Computed values

| Compound | Space group | Case | Functional | Remark | Ionization energy [eV] |
|---|---|---|---|---|---|
| Hg3ZnS4 | - | (010) slab, ≈8-Å-thick layer with the outermost S substituted by Se, indices in the ordered crystal's lattice basis | LDA | - | 5.5 |
| tetragonal Li2O(001) surface | P4_2/mnm, no. 136 | 9.2 Å thick | HISS | - | 6.3 |
| trigonal KCrOsO6(11-20) surface | P312, no. 149 | 5.1 Å thick | HSEsol | not the ground state; doubtful: this k-mesh is coarse for a metal | 6.9 |
| orthorhombic Sr2HgAsSb(110) surface | Cmc2_1, no. 36 | 8.8 Å thick | r²SCAN | - | 3.0 |